Computed values

Within DFT-r2SCAN, tetragonal CoNi$_{3}$Te$_{4}$O$_{4}$ (space group I4mm, No. 107) (remark: doubtful: the cell and its end members may not have kept one structure) is found to have a NiTeO–CoTeO mixing energy (P4/nmm endmembers as reference) of -37.11 meV/atom.